Computed values

Compound  Case  Theory  Remark  ¹⁷O isotropic hfcc [MHz]  Smallest-magnitude principal value of the ¹⁷O hyperfine tensor [MHz]  Oxygen-17 principal hyperfine parameter A of intermediate magnitude [MHz]  ¹⁷O hyperfine coupling A$_{zz}$ (largest-magnitude principal value) [MHz]
amorphous InGaZnO4 of low density (4.75 g/cm³)  O atom (neighbours Ga at 1.85 Å (which has 4 O), Ga at 1.86 Å (4 O), Zn at 1.95 Å (3 O); 4.87 Å from the defect) at an O vacancy holding one H (charge 0; as H on metal; the missing O was bonded to 1 In and 3 Zn; nearest metals Zn at 1.8 Å, Zn at 1.9 Å, In at 2.1 Å, Zn at 2.3 Å and Zn at 3.4 Å)  r²SCAN  not checked against measurements; a learned potential made the glass; this form is never the stable one in HSE06  -66.6  -57.4  -57.5  -84.9